Computed values

According to r2SCAN+rVV10, a Cd dopant on an Al site (Cd_Al) in cubic AlSb has a QTAIM charge of the Cd atom with the defect in the -1 charge state of 0.29 e. According to r²SCAN, a Cd dopant on an In site (Cd_In) in cubic ordered In0.25Al0.75P in P-43m, #215 (atomically ordered alloy) has a QTAIM charge of the Cd atom with the defect in the 0 charge state of 0.59 e and a QTAIM charge of the Cd atom with the defect in the -1 charge state of 0.59 e.